DFT results

## one H substituting for O in amorphous In-W-Zn oxide (In:W:Zn = 3:1:2)
HSE06 (relaxed in HSE06) results
remark: a learned potential made the glass; not checked against measurements
standard deviation among sites of the energy per H to fill the vacancy from gaseous H₂, empty vacancy at q = 0, filled vacancy at q = +1, Fermi level at the conduction band edge: 0.30 eV
standard deviation among sites of the energy per H to fill the vacancy from gaseous H₂, empty vacancy at q = +2, filled vacancy at q = +1, Fermi level at the conduction band edge: 0.54 eV

## one H substituting for O in amorphous In-Sn-Zn oxide (In:Sn:Zn = 1:1:1)
DD-PBE0 results
remark: a learned potential made the glass; not checked against measurements
standard deviation among sites of the energy per H to fill the vacancy from gaseous H₂, empty vacancy at q = 0, filled vacancy at q = +1, Fermi level at the conduction band edge: 0.40 eV
standard deviation among sites of the energy per H to fill the vacancy from gaseous H₂, empty vacancy at q = +2, filled vacancy at q = +1, Fermi level at the conduction band edge: 0.48 eV

## V_O+H complex in a-InGeO with In:Ge = 5:1
HSE06 (relaxed in HSE06) results
remark: a learned potential made the glass; not checked against measurements
standard deviation among sites of the energy per H to fill the vacancy from gaseous H₂, empty vacancy at q = 0, filled vacancy at q = +1, Fermi level at the conduction band edge: 0.30 eV
standard deviation among sites of the energy per H to fill the vacancy from gaseous H₂, empty vacancy at q = +2, filled vacancy at q = +1, Fermi level at the conduction band edge: 0.43 eV